When hole carriers in RbZnBe3F9 [P-6c2] is calculated with HSE06 with spin–orbit coupling (remark: The holes are so heavy that they may hop rather than move in bands, which the calculation assumes), the Seebeck coefficient at 300 K (doping 1e+18 per cm³) is 811 μV/K, the Seebeck coefficient at 300 K (doping 1e+19 per cm³) is 612 μV/K, the Seebeck coefficient at 300 K (doping 1e+20 per cm³) is 414 μV/K and the Seebeck coefficient at 300 K (doping 1e+21 per cm³) is 211 μV/K.
We ran r2SCAN with spin–orbit coupling on electron transport in AgBi2Se3Cl [P2_1/m] (remark: The undoped crystal's own electrons and holes change the coefficient by 10 μV/K or more up to 10¹⁸ per cm³ at 600 K and up to 10¹⁹ at 900 K, and the second set's often at heavier doping and lower temperature too. Those values, of which some even have their sign reversed, hang on the gap, and on giving electrons and holes the same relaxation time. r2SCAN usually makes a gap too narrow. HSE06 gives these bands a gap of 0.81 eV) and found that its Seebeck coefficient at 300 K (doping 1e+18 per cm³) is -394 μV/K, its Seebeck coefficient at 300 K (doping 1e+19 per cm³) is -209 μV/K, its Seebeck coefficient at 300 K (doping 1e+20 per cm³) is -106 μV/K and its Seebeck coefficient at 300 K (doping 1e+21 per cm³) is -23 μV/K.
When SrYCuTeS2 [Cmcm] is calculated with r2SCAN with spin–orbit coupling (remark: The undoped crystal's own electrons and holes change the coefficient by 10 μV/K or more up to 10¹⁸ per cm³ at 900 K, and the second set's often at heavier doping and lower temperature too. Those values hang on the gap, and on giving electrons and holes the same relaxation time. r2SCAN usually makes a gap too narrow. HSE06 gives these bands a gap of 1.42 eV), the undoped Seebeck coefficient with scattering by density of states (600 K) is -83 μV/K and the undoped Seebeck coefficient with scattering by density of states (900 K) is -41 μV/K.
When BaSrMgAs2 [Cmc2_1] is calculated with r2SCAN with spin–orbit coupling, the undoped Seebeck coefficient (600 K) is -383 μV/K and the undoped Seebeck coefficient (900 K) is -296 μV/K.
We ran r2SCAN+rVV10 on Cu2MgGeTe4 [I-42m] (at a temperature of 300 K) and found that its frequency below which heat is carried (50%) is 30 cm-1 and its frequency below which heat is carried (90%) is 71 cm-1.
We ran r2SCAN with spin–orbit coupling on electron transport in CaRh2Ge2 [I4/mmm] (remark: The undoped crystal's own electrons and holes change the coefficient by 10 μV/K or more up to 10²¹ per cm³ at 300 K, up to 10²¹ at 600 K and up to 10²¹ at 900 K, and the second set's often at heavier doping and lower temperature too. Those values, of which some even have their sign reversed, hang on the overlap, and on giving electrons and holes the same relaxation time. HSE06 gives these bands no gap) and found that its Seebeck coefficient at 900 K (doping 1e+18 per cm³) is 1 μV/K, its Seebeck coefficient at 900 K (doping 1e+19 per cm³) is 1 μV/K, its Seebeck coefficient at 900 K (doping 1e+20 per cm³) is 2 μV/K and its Seebeck coefficient at 900 K (doping 1e+21 per cm³) is 2 μV/K.
When Hg2CdTeSe2 [Cmc2_1] is calculated with r2SCAN with spin–orbit coupling (remark: The undoped crystal's own electrons and holes change the coefficient by 10 μV/K or more up to 10¹⁹ per cm³ at 300 K, up to 10²⁰ at 600 K and up to 10²⁰ at 900 K, and the second set's often at heavier doping and lower temperature too. Those values, of which some even have their sign reversed, hang on the gap, and on giving electrons and holes the same relaxation time. r2SCAN usually makes a gap too narrow. HSE06 gives these bands a gap of 0.29 eV), the undoped Seebeck coefficient (300 K) is -86 μV/K, the undoped Seebeck coefficient (600 K) is -83 μV/K and the undoped Seebeck coefficient (900 K) is -80 μV/K.
When Li7UO6 [R3] (at a temperature of 300 K) is calculated with r2SCAN+U, the lattice thermal conductivity (a) is 3.6 W/(m K), the lattice thermal conductivity (b) is 3.6 W/(m K) and the lattice thermal conductivity (c) is 4.8 W/(m K).
When Mg2Cd3Se5 [I-4m2] is calculated with r2SCAN+rVV10, the volume is 27 Å³/atom.
We ran DFT (r2SCAN) on Ba3YIrO6 [R-3c] and found that its energy of formation is -2.7 eV/atom.
When YCuZrS4 [Imma] is calculated with DFT (r2SCAN), the rms displacement along one axis at 0 K (Y) is 0.041 Å, the rms displacement along one axis at 0 K (Cu) is 0.053 Å, the rms displacement along one axis at 0 K (Zr) is 0.040 Å and the rms displacement along one axis at 0 K (S) is 0.050 Å.
We ran DFT (r2SCAN) on Y3MnGaS7 [P6_3] (at a temperature of 300 K) and found that its frequency below which heat is carried (50%) is 42 cm-1 and its frequency below which heat is carried (90%) is 98 cm-1.
When hole carriers in L-Mg2NF is calculated with HSE06 with spin–orbit coupling, the Seebeck coefficient at 900 K (doping 1e+18 per cm³) is 800 μV/K, the Seebeck coefficient at 900 K (doping 1e+19 per cm³) is 601 μV/K, the Seebeck coefficient at 900 K (doping 1e+20 per cm³) is 403 μV/K and the Seebeck coefficient at 900 K (doping 1e+21 per cm³) is 205 μV/K.
We ran DFT (r2SCAN) on In2AlF9 [P321] and found that its electronic permittivity is 1.97, its ionic permittivity is 3.52, its refractive index is 1.41, its birefringence is 0.004, its reflectance below the gap is 0.028 and its electronic polarisability is 10.8 Å³ per formula unit.
We ran r2SCAN+U+rVV10 on CsNiI3 [P6_3/mmc] (at a temperature of 300 K) and found that its median free path (heat carriers) is 6.5 nm, its median speed (heat carriers) is 1.4 km/s and its median lifetime (heat carriers) is 3.9 ps.
We ran DFT (r2SCAN) on ZnV2O6 [P-1] (at a temperature of 600 K) and found that its lattice thermal conductivity (a) is 2.0 W/(m K), its lattice thermal conductivity (b) is 2.0 W/(m K) and its lattice thermal conductivity (c) is 2.3 W/(m K).